First-principles data

Compound, Symmetry, System, Method, Remark, Lattice thermal conductivity at 300 K (free paths limited by boundaries to 20 nm) [W/(m K)], Lattice thermal conductivity at 300 K (free paths limited by boundaries to 100 nm) [W/(m K)], Lattice thermal conductivity at 300 K (free paths limited by boundaries to 1000 nm) [W/(m K)]
3C-silicon carbide, F-43m, "Mg incorporated on the C sublattice (Mg_{C}), off-site Mg (Mg_i-vacancy-like), q = +1, spin moment 1 μB per defect, n_def = 1×10²⁰ cm⁻³, carrier scattering not included", r²SCAN + T-matrix and Boltzmann transport, "this method missed its lab check on dopants that give free carriers; the defect's scattering is probably a little low; leaves out scattering by the defect's spin or reorientation; may not be converged in the phonon mesh; rough, as its electronic state depends on the k-points", 24.5, 44.5, 63.6